Computed values

a-InGaZnO₄ cooled at a rate of 3 × 10¹² K/s, Ga atom (bonded to 4 O at 1.80 to 1.89 Å), quenched, defect-free, sample ID 1 by LAK on r2SCAN geometries (remark: such values missed their lab check; a learned potential made the glass) -> ⁷¹Ga quadrupolar coupling constant C_Q -26.0 MHz